First-principles data

crystal, space group, system, functional, result, experimental value
Mn₃As₂, Ibam, -, HSE06, theoretical bandgap energy 1.59 eV, -
Sr2Mg3CdAs4, Cm, -, r2SCAN+rVV10, total magnetic moment per atom 0.00 Bohr magnetons per atom, -
Rb₂Nb₄O₅F₂, I4/mmm, -, linear response in PBEsol, electron-phonon coupling constant 0.20, -
In6MoO12, R-3, -, r2SCAN, volume 12.3 Å³ per atom, -
CsCdSb, P6̄m2, -, r2SCAN+rVV10, volume 39.7 Å³ per atom, -
BCN, P3m1, -, r2SCAN, volume 5.8 Å³ per atom, -
BaAcTl₂, P4/mmm, -, r2SCAN, total magnetic moment per atom 0.00 Bohr magnetons per atom, -
ZnGa2SnP4, Pmm2, -, HSE06, total magnetic moment per atom 0.00 Bohr magnetons per atom, -
Cs₃TaSe₄, Pnma, -, HSE06, theoretical bandgap energy 3.31 eV, -
rubidium, P6₃/mmc, -, r2SCAN+rVV10, formation energy per atom 0.00 eV/atom, -
B27 titanium monosilicide, -, -, r2SCAN, "Drude plasma frequency calculated with r2SCAN 2.46 eV; r2SCAN resistivity of a square wire of width 8 nm at room temperature 55.3 μΩ·cm; phonon contribution to the resistivity at 77 K (Ziman formula, r2SCAN meta-GGA) 1.56 μΩ·cm; temperature coefficient of the phonon-limited resistivity at room temperature in r2SCAN 0.421 % per K; r2SCAN Drude scattering time τ at room temperature 38.8 fs; ρ_max/ρ_min over crystal directions 1.05", -
LiTcGa2, I4/mmm, -, "the learned potential PET-MAD, at its own relaxed structure and not DFT's", "V_0 (MLIP-relaxed structure) 13.59 Å³ per atom; E_f (MLIP energies, MLIP-relaxed geometries) -0.186 eV/atom; ΔE_MLIP vs. competing phases (all phases MLIP-relaxed) 121 meV atom⁻¹", -
GeBiAt, R-3m, -, HSE06 with spin-orbit coupling, "HSE06+SOC band gap 0.00 eV; topological bandgap E_g,topo (HSE06) 0.00 eV", -
BeTh2O4Se, Pbcm, -, HSE06, ε_s 28.1, -
NaGe₂Si₄, Cmcm, -, r2SCAN+rVV10, highest plasma frequency ω_p in any direction 5.84 eV; ratio of the largest to the intermediate principal plasma frequency 2.1, -
LiCuH₃, Pm3̄m, -, r2SCAN, density 3.28 g/cm³; cohesive energy per atom 2.59 eV/atom; density of states at the Fermi level 0.10 per eV per atom, -
KBr3, P3121, -, r2SCAN+rVV10, density 3.16 g/cm³; cohesive energy per atom 2.34 eV/atom, -
orthorhombic silver sulfate, -, -, r2SCAN, formation energy per atom -0.99 eV/atom, "formation enthalpy = -715 kJ/mol (orthorhombic, 298 K)"
LiSc₄Se₅, R3̄m, -, r2SCAN+rVV10, theoretical bandgap energy 0.00 eV, -
NaSb₃O₄I₂, P1, -, G0W0 with spin-orbit coupling, theoretical bandgap energy 3.62 eV, -
SrCdSn2O6, C2/m, -, "a calculation of effective masses (r2SCAN on HSE06's structure, without spin-orbit coupling)", average effective mass of holes 3.83 m_e; electron density-of-states effective mass 0.37 m_e; lightest principal electron mass 0.32 m_e; maximum directional electron effective mass 0.49 m_e; energy separation to the next conduction band at the CBM 3.98 eV; DOS effective mass m_d* for holes 6.49 m_e, -
LuS3, Cmcm, -, "r2SCAN+rVV10, for the best-conducting or the mean polarisation", energy of the lowest-lying plasmon mode for the most conducting or the mean polarization 20.30 eV, -
KAuPo, Pmma, "gap: HSE06, wavelength: 589, thickness: 500", PBEsol with independent particles and HSE06's gap, ion-clamped dielectric constant within the independent-particle approximation (IPA) 7.72, -
Na2AgVSe4, I-42m, no spin, r2SCAN+rVV10, theoretical bandgap energy 0.50 eV, -